PBE0@PBE gives a 2D slab of GeSb2Te4 (remark: doubtful) a valence band maximum below the vacuum level of 5.7 eV.
LAK gives the (110) surface of zinc-blende CdTe (F-43m) (7.0 Å film) a valence band maximum below the vacuum level of 5.5 eV. In the lab, the (110) surface of CdTe (F-43m) shows an ionisation energy of 5.78 eV ((110) face, photothreshold).
DFT-r2SCAN gives the (11-20) facet of ferroelectric LiTaO3 (R3c) (7.8 Å film) an average nearest-neighbor distance of 1.897 Å, a slab thickness d between the centres of the outermost atoms of 7.684 Å and a minimum distance between any two atoms of 1.781 Å.
DFT-PBEsol predicts that the (0001) facet of β-Si3N4 (7.3 Å film) has a valence band maximum below the vacuum level of 5.8 eV.